r2SCAN-L run on Ta4WCr [P4/mmm], neutral W-on-Cr antisite, 24-atom cell finished: density of states within about 0.4 eV of the Fermi level = 1.026 states/eV per atom
PBEsol+D3(BJ) run on CaMgCu [P4/nmm] finished: density of states within about 0.4 eV of the Fermi level = 0.580 states/eV per atom
r2SCAN meta-GGA run on AuInSn [P4_2/mmc, tetragonal] finished: density of states within about 0.4 eV of the Fermi level = 0.316 states/eV per atom
DFT (PBEsol) run on Y4InSnC2 [P-6m2], Si substituting for In, 1 in 4 finished: density of states within about 0.4 eV of the Fermi level = 0.523 states/eV per atom
r2SCAN meta-GGA run on Zr2InC [R-3m, rhombohedral], Zr_In^{×}, 52-atom cell finished: density of states within about 0.4 eV of the Fermi level = 0.406 states/eV per atom
optPBE-vdW run on TiPd2 [C2/m, monoclinic] finished: density of states within about 0.4 eV of the Fermi level = 0.632 states/eV per atom
SCAN run on Ni4CuIn [F-43m, cubic], V_In^{×}, 24-atom cell (remark: not the ground state; doubtful) finished: density of states within about 0.4 eV of the Fermi level = 0.988 states/eV per atom
r2SCAN meta-GGA run on La3Y2ScTe6 [C2/m, monoclinic], V_Y^{×}, 36-atom cell finished: density of states within about 0.4 eV of the Fermi level = 0.627 states/eV per atom